C on O's site next to N on O's site in α-Al2O3 (R-3c) (charge +3, atom: Al with 4 O at 1.74 to 1.96 Å, 1 N at 1.99 Å and 1 C at 2.22 Å, 2.0 Å from the defect) was studied in r2SCAN ΔSCF (remark: such values missed their lab check, which had only other elements), where its core-level Al 2p binding-energy shift (relative to the perfect crystal) equals 1.53 eV, its initial-state part of the Al 2p shift (relative to the perfect crystal) equals 1.62 eV and its final-state (screening) part of the Al 2p shift (relative to the perfect crystal) equals -0.09 eV. Within HSE06 ΔSCF on r2SCAN geometries, germanium on the nitrogen site (Ge(N)) in 2H-aluminum nitride (charge -1, atom: Al with 3 N at 1.89 to 1.90 Å and 1 Ge at 2.20 Å, 2.2 Å from the defect) (remark: such values missed their lab check, which had only other elements) is found to have a core-level Al 2p binding-energy shift (relative to the perfect crystal) of -1.44 eV. An Al atom (bonded to 1 H at 1.62 Å, 3 O at 1.77 to 2.10 Å and 1 Si at 2.43 Å; bonded to the added H; 2.1 Å into the amorphous Al2O3 from the interface) at an O vacancy with added H (charge -1; 1.2 Å into the amorphous Al2O3 from the interface) in a stack of amorphous Al2O3 film on amorphous SiO2 was studied in r2SCAN ΔSCF on HSE06 geometries (remark: atoms' shifts narrowly missed their lab check; one small model of the interface; atoms move off their sites; the frozen core made Al's shifts 12% off in test molecules), where its core-level Al 2p binding-energy shift (relative to the same atom without the defect) equals -1.07 eV. Within r2SCAN ΔSCF on HSE06 geometries, an Al atom (bonded to 4 O at 1.71 to 1.85 Å; 2.7 Å from the defect's centre; 4.4 Å into the amorphous Al2O3 from the interface) at an O vacancy (charge +2; 5.2 Å into the amorphous Al2O3 from the interface) in a stack of amorphous ZrO2 film on amorphous Al2O3 (remark: atoms' shifts narrowly missed their lab check; one small model of the interface; includes a wider rearrangement of the stack; the frozen core made Al's shifts 12% off in test molecules) is found to have a core-level Al 2p binding-energy shift (relative to the same atom without the defect) of 1.36 eV.